Calculations on the second intermediate formed during Si–N scission of the Si3N4 model cluster SiF3-NHSiH3 by HF2⁻ in water (6 further explicit waters, etchant at 1 mol/L, associative path; at this point: adduct) with B3LYP-D4/C-PCM yield a r(Si–N_leaving) of 1.742 angstrom, a length of the new Si-O bond of 1.669 angstrom and a new bond–leaving group bond angle of 124 degrees.

Calculations on the first transition state in the aqueous cleavage of the Si-N bond of Si(NHSiH3)F2-NHSiH3 (a cluster model of silicon nitride) by F⁻ with NH4⁺ (3 further explicit waters, etchant at 1 mol/L, its parts already together, associative path; at this point: Si-F forms) with B3LYP-D4/C-PCM yield a r(Si–N_leaving) of 1.694 angstrom, an imaginary frequency magnitude of 34 cm⁻¹, a silicon–fluorine separation along the forming bond of 2.716 angstrom and an angle between the forming bond and the leaving-group bond of 80 degrees.

Calculations on the second transition state in the aqueous cleavage of the Si-N bond of Si(OSiH3)2(NH2)-NHSiH3 (a cluster model of silicon oxynitride) by H3PO4 with H3O⁺ (3 further explicit waters, etchant at 1 mol/L, its parts already together, associative path; at this point: H transfer) with B3LYP-D4/C-PCM yield a r(Si–N_leaving) of 1.799 angstrom and an imaginary frequency magnitude of 966 cm⁻¹.

Calculations on the intermediate in aqueous HF cleavage of the Si-N bond of Si(NH2)3-NH2, a Si3N4 cluster model (6 further explicit waters, etchant at 1 mol/L, associative path; at this point: adduct) with B3LYP-D4/C-PCM yield a r(Si–N_leaving) of 2.002 angstrom, a length of the new Si-F bond of 1.721 angstrom and a new bond–leaving group bond angle of 180 degrees.

With B3LYP-D4/C-PCM, we obtain for the second intermediate in the aqueous cleavage of the Si-N bond of Si(OH)F2-NHSiH3 (a cluster model of silicon nitride) by HF with H3PO4 (3 further explicit waters, etchant at 1 mol/L, its parts already together, associative path; at this point: adduct) a r(Si–N_leaving) of 1.930 angstrom.

With B3LYP-D4/C-PCM, we obtain for the third intermediate in the aqueous cleavage of the Si-N bond of SiF3-N(CH3)2 (a cluster model of SiCN) by water (helped by H3PO4) (3 further explicit waters, etchant at 1 mol/L, associative path; at this point: adduct) a r(Si–N_leaving) of 1.943 angstrom, a length of the new Si-O bond of 1.660 angstrom and a new bond–leaving group bond angle of 89 degrees.

With B3LYP-D4/C-PCM, we obtain for the second intermediate (Int2) for HF2⁻ attack on SiF3-NHSi(CH3)3 (a cluster representing SiCN) leading to Si–N bond rupture in water (3 further explicit waters, etchant at 1 mol/L, associative path; at this point: adduct) a r(Si–N_leaving) of 1.809 angstrom.

With B3LYP-D4/C-PCM, we obtain for the INT3 species formed when aqueous H3PO4 cleaves the Si-N bond of the SiCN cluster model SiF3-N(CH3)2 (3 further explicit waters, etchant at 1 mol/L, associative path; at this point: adduct) a r(Si–N_leaving) of 1.982 angstrom.

With B3LYP-D4/C-PCM, we obtain for the second intermediate in the aqueous cleavage of the Si-N bond of SiF2-NH in the ring SiF2NH(SiH2NH)3 (a cluster model of silicon nitride) by OH⁻ (3 further explicit waters, etchant at 1 mol/L, associative path; at this point: adduct) a r(Si–N_leaving) of 1.748 angstrom, a length of the new Si-O bond of 1.683 angstrom and a new bond–leaving group bond angle of 119 degrees.

Calculations on the fifth transition state in the aqueous cleavage of the Si-N bond of Si(NH2)2(OH)-NHSiH3 (a cluster model of silicon nitride) by H3PO4 (3 further explicit waters, etchant at 1 mol/L, associative path; at this point: Si-N breaks) with B3LYP-D4/C-PCM yield a r(Si–N_leaving) of 3.080 angstrom and an imaginary frequency magnitude of 57 cm⁻¹.

Calculations on the sixth transition state in the aqueous cleavage of the Si-N bond of Si(NH2)2(OH)-NH2 (a cluster model of silicon nitride) by HF with H3PO4 (3 further explicit waters, etchant at 1 mol/L, its parts already together, associative path; at this point: Si-N breaks) with B3LYP-D4/C-PCM yield a r(Si–N_leaving) of 2.937 angstrom and an imaginary frequency magnitude of 141 cm⁻¹.

Calculations on the second intermediate in the aqueous cleavage of the Si-N bond of SiF3-N(CH3)SiH3 (a cluster model of SiCN) by HF2⁻ (3 further explicit waters, etchant at 1 mol/L, associative path; at this point: adduct) with B3LYP-D4/C-PCM yield a r(Si–N_leaving) of 1.929 angstrom.